DFT results

Ge–H bond of Ge(GeH<sub>3</sub>)<sub>3</sub>–H, a germanium cluster model, cleaved by OH⁻ with N(CH<sub>3</sub>)<sub>4</sub>⁺ in water, explicit solvation by 3 extra waters, 1 molar etchant in preassociated form, direct channel, not via an adduct / r2SCAN-D4/SMD//B3LYP-D4 (remark: this method missed its lab check) / Gibbs energy of the reactant complex relative to the separated reactants (25 °C): 23.7 kJ/mol / Gibbs energy of the intermediate relative to the separated reactants (with the bond broken and a new group on the center, 25 °C): 107.9 kJ/mol / Gibbs energy of the second transition state relative to the separated reactants (H transfer, 25 °C): 101.5 kJ/mol / Gibbs energy of the product complex relative to the separated reactants (25 °C): 8.2 kJ/mol